Computed values

We ran r²SCAN+rVV10 on Ba2Ge2Bi (Cmmm, #65) and found that its volume-specific absorption cross-section σ_abs/V of a small sphere in H₂O (400–700 nm) is 13 μm²/μm³ and its volume-specific absorption cross-section σ_abs/V of a small sphere in H₂O (700–1350 nm) is 7.8 μm²/μm³.